DFT results

Q: What does r2SCAN+D3(BJ) give for tetragonal Sc3S4 [I4/mmm]?
A: The atomic volume is 19.4 Å3/atom.

Task: estimate the r2SCAN+D3(BJ)-ATM result for triclinic WSeCl4 [P-1].
Answer: atomic volume 27.0 Å3/atom